| Compound | Symmetry | Functional | Lowest q = 0 optical phonon frequency ν_opt (minus sign if imaginary) [1/cm] |
|---|---|---|---|
| SnZnHf4 | No. 12 | PET-OMat-S (machine-learned potential) | 69.71 |
| ScZrGa2Ge2 | Amm2 | PET-OMAD-S (machine-learned potential) | 103.3 |
| AlIn5As6 | Cm | PET-OMAD-S (machine-learned potential) | 41.33 |
| Cr2Ti3N5 | No. 12 | PET-OMat-S (machine-learned potential) | 35.50 |
| ordered AlP0.6As0.4 | No. 160 | PET-OMat-S+D3(BJ) (machine-learned potential) | 55.51 |
| YNbO4 | P21 | SevenNet-0 (machine-learned potential) | 75.33 |
| ordered Cd0.2Hg0.2Zn0.6S | No. 160 | DFT (PBEsol) | 26.08 |
| ordered In0.4Al0.6As0.2Sb0.8 | No. 160 | DFT (PBE) | 26.95 |